First-principles data

## gaseous RuO2(OH)2, name: dihydroxodioxoruthenium
binary-encounter-Bethe (BEB) theory on Hartree-Fock orbitals with an ωB97M-V threshold results
remark: not checked against measurements; its ionization threshold is unsure; Hartree-Fock's electronic state may differ from DFT's
total cross section for ionization by electron impact at 12 eV: 0.0867 Å²
total cross section for ionization by electron impact at 15 eV: 0.409 Å²
total cross section for ionization by electron impact at 20 eV: 1.88 Å²
total cross section for ionization by electron impact at 30 eV: 4.91 Å²
total cross section for ionization by electron impact at 50 eV: 8.00 Å²
total cross section for ionization by electron impact at 70 eV: 9.17 Å²